## fluorine interstitial in low-density a-InGaZnO4 with a density of 5.53 g cm⁻³, at a site where it rests at charge -1 as a fluoride ion, with F bonded to Zn at 1.92 Å, Zn at 2.02 Å, In at 2.39 Å, Fermi level at the conduction band minimum, against ½F2
HSE06 results
remark: a learned potential made the glass; not checked against measurements; one site in one model
formation energy (charge -1): -3.45 eV

## 4 Ni atoms clustered on an α-cristobalite SiO2(101) surface having 4.9 single surface hydroxyls (one OH per Si) per nm², lowest form found, unreacted with the surface
r2SCAN+rVV10 results
remark: this method missed its lab check; may include a change of the surface itself; rests on an intact structure that is metastable against reacting with the surface
binding energy per atom against isolated adatoms (positive if bound): 1.22 eV
energy to detach one atom as an isolated adatom: 1.97 eV
energy per atom relative to the bulk metal: 2.45 eV
binding energy per atom against free atoms (positive if bound): 2.40 eV
energy to split into adsorbed clusters of 2 and 2 atoms: 2.23 eV